Relaxed structures from a DFT study of an O vacancy near the interface of SiO2 on Ge(001)

They can include metastable forms and reference structures, such as a clean host or a free molecule. Learned potentials proposed many of the starting structures, and made any amorphous part.

A reaction's end (Ge96H6O70Si30), relaxed in r2SCAN:
202
Lattice="11.3532 0 0 0 11.3532 0 -0.0758 -0.4005 28.642" pbc="T T T"
O 11.345 5.708 0.364
O 5.651 11.23 0.368
Ge 9.815 10.121 0.635
Ge 6.942 6.857 0.793
Ge 10.275 4.39 0.879
Ge 3.646 3.707 1.048
Ge 4.513 10.059 1.04
Ge 6.699 1.129 1.058
Ge 2.005 1.855 1.095
Ge 1.137 6.801 1.163
Ge 8.433 5.468 2.164
Ge 11.168 8.593 2.156
Ge 0.06 2.754 2.294
Ge 5.661 8.346 2.302
Ge 8.442 11.287 2.28
Ge 5.462 2.745 2.367
Ge 2.709 5.476 2.442
Ge 2.864 11.307 2.37
Ge 9.818 7.038 3.586
Ge 1.334 9.856 3.645
Ge 9.904 1.345 3.66
Ge 7.027 4.124 3.668
Ge 4.197 6.959 3.709
Ge 7.096 9.79 3.72
Ge 4.226 1.288 3.885
Ge 1.322 4.127 3.89
Ge 8.465 2.736 5.097
Ge 5.646 5.565 5.117
Ge 11.227 5.641 5.117
Ge 2.755 8.417 5.079
Ge 8.483 8.384 5.139
Ge 11.307 11.271 5.104
Ge 2.781 2.714 5.25
Ge 5.678 11.203 5.185
Ge 9.839 4.195 6.533
Ge 1.346 7.018 6.543
Ge 7.039 6.99 6.549
Ge 4.179 9.808 6.541
Ge 9.903 9.833 6.536
Ge 1.338 1.301 6.595
Ge 7.085 1.315 6.566
Ge 4.233 4.168 6.577
Ge 11.28 2.775 7.943
Ge 5.608 8.399 7.949
Ge 8.493 -0.105 7.969
Ge 5.65 2.743 7.984
Ge 2.79 5.596 7.957
Ge 8.444 5.588 7.984
Ge 11.31 8.44 7.989
Ge 2.776 11.239 7.977
Ge 4.212 1.31 9.38
Ge 9.898 1.347 9.367
Ge 1.373 4.165 9.373
Ge 7.048 4.179 9.419
Ge 4.205 7.005 9.394
Ge 9.873 7.009 9.399
Ge 7.026 9.832 9.354
Ge 1.367 9.855 9.427
Ge 5.624 -0.115 10.794
Ge 11.308 -0.032 10.818
Ge 2.791 2.731 10.794
Ge 8.476 2.732 10.788
Ge -0.028 5.593 10.793
Ge 5.62 5.6 10.834
Ge 2.816 8.444 10.808
Ge 8.436 8.447 10.798
Ge 7.061 1.297 12.186
Ge 4.214 4.134 12.217
Ge 9.92 4.132 12.184
Ge 1.395 7.036 12.195
Ge 9.833 9.921 12.188
Ge 1.402 1.335 12.28
Ge 7.009 7.07 12.261
Ge 4.209 9.857 12.267
Ge 8.489 5.584 13.517
Ge 11.31 8.541 13.511
Ge 5.646 2.668 13.597
Ge 2.818 5.594 13.597
Ge 2.799 -0.105 13.733
Ge 8.423 -0.068 13.702
Ge -0.025 2.757 13.682
Ge 5.604 8.505 13.766
Ge 9.914 7.055 14.818
Ge 7.097 4.152 14.905
Ge 4.274 1.271 15.147
Ge 9.9 1.328 15.108
Ge 1.341 4.277 15.061
Ge 4.137 7.046 15.11
Ge 1.353 9.805 15.125
Ge 6.971 9.974 15.253
Ge 0.355 6.223 16.218
Ge 3.055 3.068 16.279
Ge 5.496 5.383 16.278
Ge 8.672 8.542 16.261
H 6.081 2.63 16.422
Ge 8.723 3.022 16.375
Ge 2.219 7.894 16.38
Ge 11.02 10.963 16.512
O 9.97 9.583 16.84
Ge 5.67 0.086 16.879
H 5.633 2.968 16.911
H 9.707 4.042 16.945
O 4.155 4.358 16.883
O 6.584 5.618 17.691
O 8.091 2.211 17.846
O 2.468 2.353 17.813
O 10.824 6.047 17.767
O 8.236 7.731 17.765
H 2.503 8.225 17.842
O 4.639 10.339 17.892
O 11.279 0.025 18.231
O 5.622 7.91 18.154
Si 6.961 7.018 18.43
Si 6.752 1.643 18.516
O 1.242 4.493 18.712
O 5.747 2.816 18.985
Si 5.17 9.239 18.953
Si 2.18 3.253 19.118
Si 0.113 5.55 19.163
O 8.959 10.562 19.366
Si 10.566 10.709 19.529
O 3.514 3.892 19.742
O 11.102 9.215 19.837
O 6.485 9.716 19.752
O 7.056 0.874 19.896
O 0.787 6.812 19.92
O 7.329 6.909 20.025
O 4.04 8.82 20.008
Si 5.038 3.67 20.146
O 10.359 4.823 20.077
Si 7.612 10.747 20.22
O 1.523 2.384 20.315
O 5.627 5.138 20.352
O 10.873 0.286 20.816
Si 0.485 8.154 20.773
Si 6.885 5.782 21.108
O 9.545 2.538 21.194
Si 9.56 4.155 21.306
O 8.044 4.677 21.267
O 1.849 8.823 21.339
Si 3.386 8.331 21.389
O 3.36 6.705 21.496
O 5.152 2.969 21.599
O 1.635 4.5 21.847
O 7.849 10.585 21.799
Si 10.439 1.38 21.912
Si 1.589 2.854 21.871
O 11.017 7.686 22.098
Si 2.629 5.639 22.484
O 0.354 2.119 22.586
O 6.449 6.287 22.598
O 4.175 9.01 22.63
O 2.886 2.364 22.683
O 10.289 4.55 22.701
Si 4.234 3.225 22.912
O 9.647 0.626 23.105
Si 8.158 0.02 23.179
O 3.82 4.776 23.18
O 7.15 1.264 23.392
O 1.72 6.547 23.472
O 4.855 0.082 23.583
Si 0.323 7.386 23.556
Si 4.33 9.951 23.94
O 8.299 5.296 24.107
Si 7.027 6.265 24.127
Si 5.779 1.228 24.246
O 5.05 2.664 24.165
Si 9.887 5.109 24.159
O 0.587 8.81 24.26
O 10.633 6.516 24.42
O 7.931 10.331 24.389
O 7.495 7.764 24.474
O 2.878 10.144 24.606
O 5.459 9.331 24.934
Si 7.064 9.177 25.119
Si 1.6 9.473 25.315
O 10.214 4.109 25.39
O 6.107 5.695 25.357
O 6.093 0.984 25.821
O 8.295 2.429 26.062
O 0.784 10.565 26.201
O 2.176 8.297 26.269
Si 9.198 3.678 26.578
H 9.686 7.908 26.641
O 7.487 9.179 26.69
Si 6.876 2.046 26.765
O 6.008 3.433 26.847
Si 6.529 4.973 26.77
O 8.161 4.911 26.904
Si 8.668 8.469 27.557
Si 0.801 10.86 27.8
O 9.945 3.248 27.936
Si 2.441 8.361 27.856
O 1.669 0.845 28.068
O 5.944 5.773 28.062
O 7.224 1.473 28.219
O 3.943 8.843 28.182
H 3.925 3.669 28.258
O 10.732 -0.314 28.544
O 2.106 6.923 28.472
O 1.45 9.512 28.484
O 8.115 7.369 28.585

A reaction's end (Ge96H6O70Si30), relaxed in r2SCAN:
202
Lattice="11.3532 0 0 0 11.3532 0 -0.0758 -0.4005 28.642" pbc="T T T"
O 11.346 5.706 0.365
O 5.653 11.228 0.37
Ge 9.821 10.121 0.625
Ge 6.94 6.862 0.796
Ge 10.274 4.39 0.877
Ge 4.514 10.058 1.044
Ge 6.695 1.129 1.067
Ge 2.005 1.855 1.097
Ge 3.647 3.703 1.051
Ge 1.14 6.802 1.157
Ge 8.43 5.465 2.163
Ge 11.17 8.592 2.152
Ge 0.059 2.753 2.292
Ge 5.661 8.346 2.308
Ge 8.445 11.284 2.274
Ge 5.458 2.741 2.376
Ge 2.712 5.476 2.439
Ge 2.863 11.306 2.371
Ge 9.818 7.035 3.583
Ge 1.334 9.853 3.645
Ge 9.905 1.341 3.659
Ge 7.028 4.121 3.67
Ge 4.198 6.955 3.712
Ge 7.099 9.789 3.72
Ge 4.223 1.284 3.891
Ge 1.323 4.126 3.888
Ge 8.465 2.731 5.097
Ge 5.646 5.56 5.12
Ge 11.227 5.638 5.116
Ge 2.754 8.413 5.08
Ge 8.485 8.38 5.139
Ge 11.308 11.266 5.104
Ge 5.678 11.199 5.186
Ge 2.778 2.711 5.252
Ge 9.839 4.19 6.533
Ge 1.345 7.013 6.543
Ge 7.04 6.985 6.55
Ge 4.18 9.802 6.541
Ge 9.906 9.827 6.537
Ge 1.337 1.297 6.597
Ge 7.086 1.31 6.566
Ge 4.233 4.161 6.58
Ge 11.277 2.77 7.945
Ge 5.651 2.735 7.987
Ge 2.787 5.589 7.958
Ge 8.445 5.582 7.985
Ge 5.607 8.392 7.95
Ge 11.312 8.433 7.992
Ge 2.777 11.232 7.978
Ge 8.494 11.241 7.968
Ge 4.213 1.299 9.383
Ge 9.896 1.339 9.368
Ge 1.369 4.158 9.374
Ge 7.049 4.172 9.422
Ge 4.204 6.998 9.394
Ge 9.875 7 9.403
Ge 1.369 9.848 9.43
Ge 7.03 9.822 9.353
Ge 5.628 -0.13 10.795
Ge 11.306 -0.039 10.819
Ge 2.787 2.721 10.79
Ge 8.476 2.723 10.792
Ge -0.03 5.583 10.8
Ge 5.617 5.593 10.833
Ge 2.816 8.434 10.813
Ge 8.436 8.437 10.801
Ge 7.062 1.285 12.188
Ge 4.205 4.127 12.21
Ge 9.922 4.117 12.194
Ge 1.396 7.025 12.202
Ge 9.835 9.911 12.19
Ge 1.401 1.327 12.281
Ge 7.009 7.058 12.261
Ge 4.221 9.838 12.272
Ge 8.471 5.559 13.519
Ge 11.308 8.529 13.517
Ge 5.629 2.654 13.584
Ge 2.819 5.58 13.603
Ge 2.808 -0.116 13.719
Ge 8.428 -0.075 13.704
Ge -0.013 2.751 13.698
Ge 5.61 8.48 13.781
Ge 9.896 7.036 14.81
Ge 7.067 4.111 14.894
Ge 4.257 1.287 15.129
Ge 9.918 1.309 15.117
Ge 1.353 4.273 15.088
Ge 4.157 6.998 15.129
Ge 1.387 9.786 15.114
Ge 6.966 9.975 15.255
Ge 0.348 6.231 16.215
Ge 3.069 3.047 16.304
Ge 8.709 3.047 16.328
Ge 5.516 5.322 16.302
Ge 8.694 8.54 16.266
Ge 2.235 7.874 16.375
Ge 11.063 10.933 16.511
Ge 5.66 0.147 16.831
H 9.703 4.1 16.819
O 10.109 9.465 16.785
O 4.255 4.233 16.919
H 8.432 0.223 16.989
H 8.599 -0.223 17.558
O 6.601 5.658 17.688
O 2.463 2.34 17.835
O 7.995 2.455 17.849
O 10.824 6.076 17.77
O 8.253 7.77 17.791
H 2.506 8.22 17.837
O 4.645 10.417 17.892
O 5.638 7.974 18.121
O 11.232 0.026 18.237
Si 6.959 7.061 18.426
Si 6.722 1.71 18.465
O 1.223 4.487 18.685
Si 5.167 9.291 18.933
O 5.63 2.778 18.955
Si 2.16 3.257 19.124
Si 0.113 5.557 19.157
O 8.987 10.483 19.458
Si 10.593 10.696 19.564
O 7.128 0.906 19.799
O 3.471 3.924 19.771
O 11.167 9.214 19.829
O 6.468 9.765 19.755
O 0.812 6.8 19.927
O 7.294 6.938 20.027
O 4.039 8.835 19.98
Si 5.003 3.669 20.132
O 10.359 4.831 20.07
Si 7.605 10.779 20.225
O 1.491 2.402 20.325
O 5.632 5.123 20.316
O 10.896 0.287 20.838
Si 0.518 8.144 20.778
Si 6.871 5.782 21.09
O 9.549 2.54 21.184
O 8.042 4.687 21.244
Si 9.554 4.16 21.293
Si 3.415 8.341 21.375
O 1.874 8.818 21.356
O 3.386 6.714 21.489
O 5.141 2.975 21.591
O 7.782 10.662 21.811
Si 10.441 1.391 21.919
Si 1.576 2.875 21.881
O 1.627 4.521 21.86
O 11.03 7.69 22.094
Si 2.639 5.656 22.477
O 0.345 2.138 22.603
O 6.433 6.272 22.584
O 4.216 9.03 22.603
O 2.877 2.378 22.681
O 10.279 4.552 22.691
Si 4.228 3.235 22.907
O 9.639 0.639 23.107
Si 8.141 0.058 23.197
O 3.824 4.787 23.174
O 7.153 1.311 23.44
O 1.74 6.572 23.467
O 4.865 0.097 23.587
Si 0.332 7.391 23.555
Si 4.341 9.96 23.925
Si 9.884 5.111 24.15
O 8.298 5.311 24.098
Si 7.021 6.272 24.11
O 5.033 2.68 24.17
Si 5.768 1.25 24.267
O 0.578 8.813 24.268
O 10.647 6.509 24.412
O 7.487 7.778 24.437
O 7.922 10.349 24.392
O 2.878 10.138 24.57
O 5.457 9.339 24.933
Si 7.063 9.181 25.108
O 6.108 5.711 25.349
Si 1.61 9.477 25.305
O 10.204 4.107 25.379
O 6.066 1.003 25.844
O 8.281 2.436 26.07
O 0.803 10.575 26.192
O 2.195 8.308 26.261
Si 9.192 3.685 26.574
H 9.682 7.882 26.639
O 7.491 9.162 26.677
Si 6.863 2.064 26.779
Si 6.529 4.992 26.765
O 6.002 3.455 26.851
O 8.161 4.924 26.898
Si 8.672 8.461 27.553
Si 0.809 10.863 27.793
O 9.943 3.255 27.93
Si 2.445 8.363 27.85
O 1.674 0.848 28.068
O 5.946 5.798 28.053
O 7.211 1.496 28.234
O 3.948 8.837 28.189
H 3.93 3.662 28.26
O 10.736 -0.314 28.532
O 2.099 6.923 28.458
O 1.454 9.514 28.477
O 8.118 7.384 28.605

A reaction's end (Ge96H6O70Si30), relaxed in r2SCAN:
202
Lattice="11.3532 0 0 0 11.3532 0 -0.0758 -0.4005 28.642" pbc="T T T"
O 0.015 5.651 0.343
O 5.664 11.175 0.341
Ge 9.825 10.067 0.678
Ge 6.957 6.88 0.769
Ge 10.3 4.342 0.884
Ge 6.724 1.068 1.025
Ge 3.664 3.645 1.022
Ge 4.521 10.01 1.015
Ge 2.015 1.814 1.106
Ge 1.164 6.754 1.118
Ge 8.468 5.47 2.118
Ge 11.196 8.524 2.148
Ge 0.067 2.695 2.293
Ge 5.487 2.686 2.329
Ge 5.662 8.303 2.296
Ge 2.876 11.25 2.349
Ge 8.444 11.233 2.291
Ge 2.731 5.421 2.401
Ge 7.053 4.083 3.608
Ge 9.851 6.971 3.579
Ge 1.357 9.79 3.627
Ge 9.917 1.281 3.653
Ge 4.212 6.886 3.685
Ge 7.105 9.719 3.709
Ge 4.255 1.22 3.852
Ge 1.349 4.067 3.861
Ge 8.469 2.673 5.059
Ge 5.658 5.481 5.083
Ge 11.247 5.555 5.096
Ge 2.764 8.331 5.052
Ge 8.492 8.301 5.115
Ge 11.314 11.186 5.082
Ge 2.795 2.63 5.213
Ge 5.683 11.118 5.155
Ge 7.098 1.217 6.518
Ge 4.25 4.068 6.541
Ge 9.857 4.099 6.501
Ge 1.363 6.921 6.513
Ge 7.054 6.892 6.52
Ge 4.193 9.713 6.507
Ge 9.915 9.735 6.508
Ge 1.353 1.208 6.561
Ge 5.652 2.614 7.933
Ge 11.281 2.661 7.913
Ge 2.796 5.481 7.92
Ge 8.453 5.472 7.947
Ge 5.615 8.293 7.913
Ge 11.314 8.324 7.949
Ge 2.779 11.125 7.937
Ge 8.495 11.141 7.931
Ge 4.213 1.184 9.338
Ge 9.901 1.218 9.334
Ge 1.38 4.041 9.337
Ge 4.219 6.881 9.347
Ge 7.035 9.713 9.323
Ge 7.066 4.02 9.352
Ge 9.887 6.881 9.358
Ge 1.374 9.726 9.377
Ge 5.631 5.426 10.737
Ge 2.78 2.584 10.755
Ge 8.47 2.585 10.759
Ge 11.321 5.449 10.761
Ge 2.812 8.304 10.755
Ge 8.443 8.299 10.751
Ge 5.615 11.109 10.758
Ge 11.309 11.172 10.766
Ge 4.226 3.989 12.144
Ge 9.842 9.769 12.135
Ge 1.393 1.172 12.238
Ge 7.048 1.157 12.165
Ge 9.922 3.972 12.157
Ge 7.029 6.843 12.157
Ge 1.398 6.89 12.15
Ge 4.2 9.703 12.213
Ge 2.821 5.413 13.529
Ge 8.498 5.412 13.504
Ge 11.305 8.372 13.469
Ge 5.603 2.529 13.573
Ge 5.622 8.262 13.592
Ge 8.387 11.075 13.633
Ge 11.302 2.565 13.653
Ge 2.806 11.11 13.694
Ge 9.952 6.867 14.809
Ge 7.106 3.945 14.896
Ge 1.365 4.086 15.004
Ge 4.14 6.887 15.004
Ge 4.371 1.029 15.123
Ge 9.84 1.122 15.058
Ge 1.348 9.648 15.067
Ge 6.905 9.69 15.077
Ge 3.009 2.758 16.224
Ge 5.601 5.315 16.204
Ge 0.424 6.044 16.188
Ge 8.642 8.365 16.168
Ge 8.752 2.868 16.345
Ge 2.258 7.753 16.316
Ge 10.976 10.77 16.437
H 9.794 3.935 16.684
Ge 5.944 -0.07 16.765
O 4.25 4.134 16.814
O 9.886 9.438 16.827
O 8.157 7.542 17.664
H 5.648 2.215 17.807
H 4.305 4.086 17.812
O 6.392 5.554 17.79
O 10.951 5.827 17.76
H 2.582 8.069 17.773
O 4.683 10.363 17.79
O 2.419 2.378 17.867
O 8.212 2.324 17.95
O 11.293 -0.091 18.122
O 5.544 7.905 18.118
Si 6.857 6.997 18.424
Si 6.808 2.164 18.711
Si 5.145 9.28 18.883
O 1.475 4.59 19.003
Si 2.409 3.298 19.192
Si 0.214 5.585 19.229
O 8.887 10.785 19.241
O 3.949 3.865 19.351
Si 10.491 10.823 19.461
O 6.772 0.903 19.709
O 6.543 3.409 19.706
O 6.501 9.699 19.656
O 0.738 6.99 19.84
O 7.222 6.989 20.017
O 4.023 8.914 19.979
O 10.911 9.353 19.992
Si 7.507 10.871 20.064
O 10.444 4.916 20.171
Si 5.199 3.904 20.4
O 2.017 2.449 20.499
O 10.832 0.575 20.597
Si 0.428 8.272 20.782
O 5.466 5.402 20.861
O 9.415 2.733 21.235
Si 6.88 6.048 21.292
O 1.802 8.978 21.28
Si 9.557 4.345 21.391
O 8.096 5.003 21.421
Si 3.343 8.493 21.37
O 3.304 6.875 21.568
O 7.775 10.759 21.647
O 4.806 3.054 21.7
Si 10.381 1.547 21.792
O 1.752 4.625 21.87
Si 1.668 2.982 21.998
O 11.042 7.705 22.116
O 0.309 2.276 22.443
Si 2.658 5.794 22.587
O 4.124 9.199 22.6
O 10.323 4.668 22.788
O 6.57 6.65 22.774
Si 8.138 0.121 23.045
O 9.645 0.692 22.953
O 2.739 2.581 23.135
Si 4.144 3.387 23.144
O 7.151 1.373 23.33
O 3.839 4.971 23.353
O 4.819 0.243 23.57
O 1.708 6.634 23.578
Si 0.319 7.48 23.597
Si 4.327 10.099 23.931
Si 5.809 1.336 24.227
Si 9.909 5.221 24.248
O 8.322 5.408 24.219
O 0.605 8.936 24.218
O 7.943 10.39 24.221
O 5.13 2.803 24.251
Si 7.082 6.414 24.309
O 10.632 6.644 24.498
O 2.898 10.256 24.656
O 7.555 7.862 24.813
O 5.495 9.471 24.879
Si 7.096 9.371 25.147
Si 1.61 9.549 25.314
O 10.248 4.197 25.455
O 6.131 5.734 25.459
O 6.164 0.987 25.773
O 8.345 2.442 26.047
O 2.174 8.334 26.227
O 0.758 10.589 26.221
Si 9.229 3.686 26.61
H 9.631 8.083 26.602
O 7.564 9.582 26.695
Si 6.938 2.023 26.755
Si 6.541 4.941 26.84
O 6.046 3.391 26.859
O 8.174 4.885 26.991
Si 8.607 8.625 27.519
Si 2.437 8.34 27.817
Si 0.793 10.841 27.824
O 9.973 3.191 27.946
O 1.666 0.823 28.078
O 7.278 1.406 28.191
H 3.916 3.576 28.219
O 5.912 5.639 28.169
O 3.948 8.789 28.159
O 7.863 7.459 28.324
O 2.082 6.889 28.394
O 1.46 9.485 28.474
O 10.739 -0.354 28.599

A reaction's end (Ge96H6O70Si30), relaxed in r2SCAN:
202
Lattice="11.3532 0 0 0 11.3532 0 -0.0758 -0.4005 28.642" pbc="T T T"
O 0.01 5.666 0.355
O 5.66 11.19 0.353
Ge 9.816 10.084 0.678
Ge 6.954 6.896 0.776
Ge 10.294 4.355 0.887
Ge 6.718 1.082 1.04
Ge 3.658 3.658 1.033
Ge 4.515 10.024 1.022
Ge 2.009 1.827 1.114
Ge 1.157 6.768 1.13
Ge 8.463 5.483 2.124
Ge 11.186 8.54 2.154
Ge 0.06 2.708 2.299
Ge 5.479 2.699 2.341
Ge 5.655 8.317 2.304
Ge 8.439 11.245 2.301
Ge 2.724 5.433 2.412
Ge 2.87 11.263 2.359
Ge 7.047 4.099 3.616
Ge 9.845 6.985 3.587
Ge 1.349 9.804 3.634
Ge 9.91 1.295 3.661
Ge 4.205 6.9 3.694
Ge 7.097 9.733 3.719
Ge 4.248 1.233 3.863
Ge 1.34 4.079 3.87
Ge 8.462 2.689 5.067
Ge 5.65 5.495 5.091
Ge 11.239 5.568 5.106
Ge 2.756 8.345 5.06
Ge 8.484 8.313 5.123
Ge 11.307 11.201 5.09
Ge 2.787 2.643 5.221
Ge 5.677 11.131 5.169
Ge 7.093 1.234 6.528
Ge 4.241 4.082 6.549
Ge 9.85 4.113 6.513
Ge 1.356 6.934 6.523
Ge 7.047 6.904 6.528
Ge 4.184 9.725 6.518
Ge 9.906 9.75 6.515
Ge 1.347 1.222 6.569
Ge 5.643 2.628 7.941
Ge 11.278 2.676 7.923
Ge 2.787 5.493 7.931
Ge 5.606 8.303 7.922
Ge 2.77 11.139 7.947
Ge 8.49 11.156 7.941
Ge 8.444 5.486 7.957
Ge 11.303 8.337 7.956
Ge 4.205 1.199 9.347
Ge 9.9 1.234 9.345
Ge 7.027 9.726 9.327
Ge 7.055 4.035 9.362
Ge 1.372 4.055 9.352
Ge 4.211 6.89 9.357
Ge 9.879 6.894 9.367
Ge 1.361 9.739 9.383
Ge 2.778 2.599 10.769
Ge 8.469 2.604 10.765
Ge 5.615 5.43 10.752
Ge 11.31 5.464 10.773
Ge 2.793 8.31 10.757
Ge 8.433 8.314 10.757
Ge 5.608 11.12 10.762
Ge 11.303 11.186 10.78
Ge 9.835 9.778 12.145
Ge 1.383 1.193 12.25
Ge 7.045 1.168 12.161
Ge 4.213 4.001 12.174
Ge 9.908 3.995 12.173
Ge 1.393 6.896 12.165
Ge 7.022 6.852 12.157
Ge 4.181 9.716 12.205
Ge 8.475 5.426 13.527
Ge 11.303 8.388 13.478
Ge 5.644 2.558 13.579
Ge 2.803 5.425 13.559
Ge 5.552 8.22 13.569
Ge 8.396 11.111 13.64
Ge 11.294 2.59 13.663
Ge 2.779 11.102 13.697
Ge 9.97 6.863 14.811
Ge 7.082 3.992 14.944
Ge 1.369 4.07 15.029
Ge 6.964 9.568 14.982
Ge 4.269 1.144 15.077
Ge 9.843 1.156 15.081
Ge 4.144 6.857 15.055
Ge 1.333 9.65 15.096
Ge 0.426 6.031 16.197
Ge 8.68 8.335 16.207
Ge 3.069 2.886 16.31
Ge 5.505 5.236 16.298
Ge 2.25 7.746 16.327
Ge 8.747 2.906 16.356
Ge 5.684 11.032 16.428
Ge 10.974 10.805 16.461
H 9.801 3.957 16.707
O 4.203 4.156 16.806
O 9.83 9.512 16.829
H 6.87 0.389 17.081
H 5.656 2.165 17.717
O 8.181 7.578 17.714
O 6.433 5.566 17.795
O 10.914 5.876 17.754
H 2.557 8.073 17.786
O 4.679 10.352 17.763
O 8.193 2.33 17.942
O 2.421 2.374 17.885
O 11.284 -0.072 18.147
O 5.566 7.919 18.11
Si 6.87 6.996 18.439
Si 6.767 2.199 18.68
Si 5.158 9.28 18.885
O 1.427 4.597 18.95
Si 2.393 3.327 19.191
Si 0.189 5.597 19.218
O 8.877 10.827 19.262
O 3.861 3.901 19.508
Si 10.481 10.84 19.488
O 6.498 9.731 19.65
O 6.733 0.922 19.658
O 6.489 3.443 19.65
O 0.721 6.998 19.838
O 7.226 7.013 20.035
O 4.017 8.933 19.962
O 10.888 9.356 19.99
Si 7.486 10.919 20.064
O 10.414 4.937 20.161
Si 5.172 3.931 20.412
O 1.893 2.464 20.466
O 10.832 0.566 20.64
Si 0.416 8.28 20.777
O 5.462 5.432 20.866
O 9.418 2.739 21.232
Si 6.874 6.059 21.3
O 1.793 8.993 21.259
Si 9.543 4.352 21.385
O 8.078 4.998 21.424
Si 3.332 8.504 21.356
O 3.289 6.888 21.557
O 7.725 10.829 21.651
Si 10.376 1.559 21.819
O 4.934 3.073 21.756
O 1.721 4.64 21.869
Si 1.639 2.993 21.976
O 11.037 7.719 22.119
O 0.295 2.289 22.488
Si 2.646 5.799 22.572
O 4.115 9.216 22.584
O 10.31 4.679 22.783
O 6.575 6.666 22.785
O 9.616 0.717 22.974
Si 8.106 0.16 23.061
O 2.756 2.578 23.061
Si 4.153 3.391 23.136
O 3.824 4.974 23.338
O 7.128 1.411 23.377
O 4.816 0.242 23.592
O 1.709 6.65 23.573
Si 0.316 7.485 23.598
Si 4.319 10.096 23.928
Si 9.905 5.223 24.246
O 8.317 5.411 24.23
O 0.591 8.939 24.231
O 7.914 10.403 24.215
Si 5.779 1.35 24.263
O 5.065 2.799 24.308
Si 7.082 6.424 24.317
O 10.632 6.644 24.498
O 2.89 10.246 24.655
O 7.561 7.869 24.826
O 5.481 9.454 24.875
Si 7.084 9.377 25.145
Si 1.602 9.55 25.32
O 10.242 4.198 25.454
O 6.129 5.745 25.468
O 6.145 0.994 25.807
O 8.336 2.45 26.062
O 2.163 8.339 26.24
O 0.758 10.598 26.229
Si 9.225 3.695 26.613
H 9.624 8.1 26.607
O 7.551 9.595 26.695
Si 6.93 2.034 26.774
Si 6.539 4.954 26.849
O 6.044 3.405 26.881
O 8.173 4.897 27
Si 8.597 8.642 27.518
Si 2.432 8.352 27.828
Si 0.791 10.852 27.831
O 9.974 3.205 27.949
O 1.663 0.834 28.088
O 7.28 1.423 28.213
H 3.913 3.591 28.231
O 5.911 5.657 28.177
O 3.943 8.806 28.167
O 7.86 7.48 28.337
O 2.084 6.903 28.414
O 1.454 9.496 28.486
O 10.737 -0.339 28.607
